Calculated properties

B1 indium(III) nitride; PBEsol; a-axis length: 4.641 angstrom; mass per unit volume: 8.560 g/cm³; mean nearest-neighbor separation: 2.320 angstrom; mean bond length at the N site for 6-fold coordination: 2.320 angstrom [measured: InN (wurtzite, P63mc): density 6810 kg/m³ (300 K)]
NbW<sub>2</sub>Mo (space group Pmmm), substitutional Ta impurity at the Nb site (Ta<sub>Nb</sub>), 25% Ta; PBEsol; a-axis length: 3.174 angstrom; length of lattice vector b: 4.471 angstrom; c-axis lattice parameter: 4.502 angstrom; average nearest-neighbor distance at the 8-coordinate dopant site: 2.750 angstrom; relative change in mean atomic volume: -0.029 %